Calculated properties

aqueous cleavage of the Si-O bond of the silicon oxynitride cluster model Si(NH2)2(OH)-OSiH3 by OH⁻ with N(CH3)4⁺, explicit solvation by 3 extra waters, 1 molar etchant in preassociated form, associative channel
functional: ωB97M-V/C-PCM//B3LYP-D4
remark: this method missed its lab check
effective activation Gibbs energy at 25 °C (maximum rise above the lowest preceding minimum, reactants included): 43.5 kJ/mol
lg(k/s⁻¹) per bond from Eyring theory at 25 °C and c(preassociated etchant) = 1 mol/L: 5.2

the aqueous cleavage of the Si-N bond of Si(OH)3-NH2 (a cluster model of silicon nitride) by HF2⁻, no further explicit waters, etchant at 1 mol/L, an alternative to the lowest path found, associative path
functional: DLPNO-CCSD(T)/CBS//B3LYP-D4 plus ωB97M-V/SMD solvation
remark: this method missed its lab check; with so few waters the barrier may be far off; ωB97M-V's Si-N barriers are far below those from measured etch rates
effective activation Gibbs energy at 25 °C (maximum rise above the lowest preceding minimum, reactants included): 62.3 kJ/mol

the aqueous cleavage of the Si-O bond of Si(OH)3-OSO2OH (a cluster model of SiO2 in sulfuric acid) by H2PO4⁻, 3 further explicit waters, etchant at 1 mol/L, associative path
functional: PBE0-D3(BJ)/SMD//B3LYP-D4
remark: this method missed its lab check
effective activation Gibbs energy at 25 °C (maximum rise above the lowest preceding minimum, reactants included): 31.9 kJ/mol
log10 of the per-bond transition state theory rate in s⁻¹ at 25 °C in 1 M etchant: 7.2

GeF3-SnH3 + H2O2 reaction in water (Ge–Sn bond oxidation, cluster model of GeSn), extra explicit H2O: 3, etchant: 1 mol/L, path: alternative to lowest found, mechanism: multistep oxidation
functional: ωB97M-V/C-PCM//B3LYP-D4
remark: this method missed its lab check; rough, as a constrained structure stands in for a saddle
effective activation Gibbs energy at 25 °C (maximum rise above the lowest preceding minimum, reactants included): 93.7 kJ/mol

hydrolysis of the Si–N bond in the SiCN cluster model SiF3-N(CH3)2 by H2O in aqueous solution, alternative associative route rather than the lowest found, in neat water with 3 additional explicit waters
functional: ωB97M-V/SMD//B3LYP-D4
remark: this method missed its lab check; a structure keeps a stray imaginary mode; ωB97M-V's Si-N barriers are far below those from measured etch rates
effective activation Gibbs energy at 25 °C (maximum rise above the lowest preceding minimum, reactants included): 50.2 kJ/mol

aqueous scission of the Si-Si bond in SiH2-Si by HF2⁻ together with NH4⁺ on the edge of a 10-atom silicon cage terminated with H, a cluster model of Si (100), explicit solvation by 3 extra waters, 1 molar etchant in preassociated form, associative channel
functional: r2SCAN-D4/SMD//B3LYP-D4
remark: this method missed its lab check; rough, as its top isn't a saddle; B3LYP-D4 and ωB97M-V disagree, so the saddle may be misplaced
effective activation Gibbs energy at 25 °C (maximum rise above the lowest preceding minimum, reactants included): 108.0 kJ/mol
lg(k/s⁻¹) per bond from Eyring theory at 25 °C and c(preassociated etchant) = 1 mol/L: -6.1

the aqueous cleavage of the In-O bond of In(OH)2(H2O)-OSn(OH)3 (a cluster model of an oxide of In, Ga, Zn or Sn, such as IGZO or ITO) by H2O2 (keeping its O-O bond), 3 further explicit waters, etchant at 1 mol/L, an alternative to the lowest path found, a path on which the metal first binds the new group
functional: PBE0-D3(BJ)/SMD//B3LYP-D4
remark: this method missed its lab check; the metal has fewer neighbors than in many solids, so may react far more easily than its film; the metal may hold too few waters; ωB97M-V's barriers on metals are below measured ones; forms with a further bridge, which can be much lower, were left out
effective activation Gibbs energy at 25 °C (maximum rise above the lowest preceding minimum, reactants included): 53.4 kJ/mol

Si-O bond breaking by H2O, with assistance from NH3, in the water-solvated Si(OH)F2-OSi(OH)3 cluster model of SiO2, microsolvated by 3 extra waters, 1 mol/L etchant, associative route
functional: PBE0-D3(BJ)/SMD//B3LYP-D4
remark: this method missed its lab check
effective activation Gibbs energy at 25 °C (maximum rise above the lowest preceding minimum, reactants included): 53.0 kJ/mol
log10 of the per-bond transition state theory rate in s⁻¹ at 25 °C in 1 M etchant: 3.5